[DFT (LDA)] parallel bilayer of H-MoTe2 midway between AbA BcB and AbA CaC stacking, stacking read from the bottom up, capitals denote anions, perpendicular displacement field D/ε0, positive from bottom to top, ions clamped (remark: not checked against measurements): energy relative to AbA BcB stacking at 2 V/nm = 25.54 meV per unit cell
[r2SCAN+rVV10] a parallel bilayer of MoSe2 midway between AbA BcB and AbA CaC stacking, sites lettered from the bottom, anions in capitals, in an applied vertical field D/ε0, positive upward, atoms held fixed (remark: not checked against measurements): energy relative to AbA BcB stacking at 2 V/nm = 14.61 meV per unit cell